First-principles data

## gas-phase dissociation AlH2(OiPr)⁺ → AlH(OiPr) + H⁺
ωB97M-V//ωB97X-D3(BJ) results
remark: not checked against measurements
0 K dissociation energy: 7.66 eV

## zinc-blende SiGe (F-43m), P on Si's site next to interstitial H, an ordered alloy, charge 0, C3v symmetry, atom: the defect's P, with 1 H and 4 Ge as neighbours
DFT (r2SCAN) results
remark: may depend on the cell's size and k-points
Einstein wavenumber ν̃_E in the stiffest direction with the remaining atoms held fixed: 364 1/cm
ν̃_E (intermediate-stiffness axis, all other atoms fixed): 364 1/cm
ν̃_E (softest axis, all other atoms fixed): 339 1/cm

## Co at the coincidence interface of Ru(0001) with Ti(0001), one solute atom per 1.01 nm², matched at 16:13 surface cells, rotated by 13.9°, Ti strained by 2.2% and 2.2%
DFT-PBEsol results
remark: not checked against measurements; an idealized interface, with no sites tried inside the Ti
solute binding energy at the most stable site relative to a substitutional site in bulk Ru, negative if bound: -0.56 eV

## CoCp2 adsorbed on bare NiSi(010), in the setting Pnma, whose b is the shortest axis, coverage 0.89 per nm², intact
vdW-DF2 results
remark: not checked against measurements; partly dissociated, with a bond stretched by over 18%; the thin slab distorts; the surface is metastable, as it has a lower form
E_ads (negative for stable adsorption): -0.75 eV

## reaction in water in which Br2 oxidizes the Si–H bond of SiH(SiH3)2–H (a molecular model of silicon), microsolvated by 3 additional waters, 1 mol/L etchant, concerted oxidation
LC-ωPBE-D3(BJ)/SMD//B3LYP-D4 results
remark: this method missed its lab check; no saddle was found, so a constrained structure stands in for it
Gibbs energy of the transition state relative to the separated reactants (Si-O forms, H-Br forms, Si-H breaks, Br-Br breaks and H transfer, 25 °C): 40.8 kJ/mol

## Pt(111) + 5.0 Cl/nm² (adsorbed on the bare surface), removal of one surface atom as PtCl2(g), cell area 0.80 nm²
r2SCAN+rVV10 results
remark: not checked against measurements; an upper bound
lowest removal energy found among the sites, with any ligands supplied by the surface: 4.71 eV

## BaZn2Si2 (I4/mmm), geometry optimized at the r²SCAN level
r2SCAN+SOC + Boltzmann transport with a constant relaxation time results
remark: the same calculation in r2SCAN missed its lab check on Hall coefficients for a constant mean free path; a component's sign depends on the scattering that is assumed
initial slope dρ_H/dB of the ordinary Hall resistivity for B ∥ a at 295 K (negative if electron-like): 5.81 ×10⁻¹⁰ m³/C
low-field ordinary R_H (295 K, H ∥ c): -1.66 ×10⁻¹⁰ m³/C
orientationally averaged weak-field ordinary Hall coefficient at 295 K: 3.32 ×10⁻¹⁰ m³/C

## Al-doped rutile TiO2 with 2 Al replacing Ti and 1 O vacancy per 16 formula units, lowest arrangement found, (001) film at 0% biaxial strain, space group Fmm2, the ideal rutile cell's axes a ≤ b, single domain at 0 K and fixed strain
DFT (LDA) results
remark: the same calculation in r2SCAN+rVV10 missed its lab check; functionals disagree over twofold along one direction; functionals disagree on whether it's polar; the cell is polar, so this may be a frozen ferroelectric's response; undoped rutile TiO2 comes out much too soft
smallest principal value of the zero-frequency dielectric tensor: 60.1
middle eigenvalue of ε_static: 103
highest principal value of the static permittivity tensor: 435

## gaseous As(SH), name: (sulfanyl)arsenic
ωB97X-D3(BJ) results
Hirshfeld charge on As: 0.06 e
Hirshfeld (stockholder) charge of the sulphanyl (SH) ligand: -0.06 e
Hirshfeld spin on As: 1.74
Hirshfeld spin population on the sulfanyl ligand: 0.26

## wurtzite zinc oxide (P63mc), V_O, uncharged
hybrid DFT (HSE06) results
remark: a lower structure may have been missed; this charge state may not be the stable one
separation between the vacancy site and its nearest Zn neighbour: 1.79 angstrom
distance of the 2nd to 4th closest Zn atoms from the vacancy site: 1.82 angstrom

## Zr-alloyed CaTiO3 perovskite with 6 Zr on the Ti sublattice per 8 formula units, one SQS supercell relaxed to zero stress, P21 symmetry, pseudocubic a ≤ b ≤ c
r2SCAN+rVV10 results
remark: not checked against measurements; the cell is polar, so this may be a frozen ferroelectric's response; includes local shifts around the defects
polarization estimated from nominal ionic charges: 6.0 μC/cm2

## AlCl4(ads) → AlCl3(ads) + Cl(ads) on Al-terminated γ-TiAl(110)
harmonic transition-state theory on r2SCAN+rVV10//rev-vdW-DF2 results
remark: the same calculation in rev-vdW-DF2 missed its lab check on barriers; the slab's lower magnetic state isn't used
log10(k_f/s⁻¹) at 200 °C: 12.0
log10(k_f/s⁻¹) at 300 °C: 12.1
log10(k_f/s⁻¹) at 400 °C: 12.1
log10(k_rev/s⁻¹) at 300 °C, per site at unit coverages: 9.4